DFT results

CaNiAl2 (space group Cmcm)
functional: DFT (r2SCAN)
bulk modulus: 64 GPa

monoclinic Mg6Mo2O9 (space group C2/m, No. 12)
functional: r2SCAN+U
bulk modulus: 159 GPa

CoPd2Au2 (space group I4/mmm)
functional: DFT (r2SCAN)
bulk modulus: 166 GPa

TiNbN2 (space group P63/mmc)
functional: DFT (r2SCAN)
bulk modulus: 307 GPa